| compound | case | method | solute-to-nearest-Ni distance for the As solute [angstrom] | solute-to-nearest-Si distance for the As solute [angstrom] | net Bader charge of the As solute [e] | atomic volume of the As solute (Voronoi) [Å^3] |
|---|---|---|---|---|---|---|
| As substituting for Si at the (110) twin boundary in MnP-type NiSi | most stable site, one solute atom per 0.68 nm² | DFT-r2SCAN | 2.31 | 2.65 | -0.22 | 13.1 |